DFT results

compound, system, functional, quadrupole coupling eQVzz/h of ⁷³Ge [MHz], net spin on the atom (in its Voronoi cell) [electrons]
rutile GeO2, "substitutional zinc on the germanium site, charge +1, spin 3/2, about C2h symmetry, nucleus: Ge with 6 O at 1.82 to 1.93 Å, 1.93 Å from the atom with the most spin, mean of 2 alike", DD-PBE0 on HSE06 geometries, 19.6, -0.009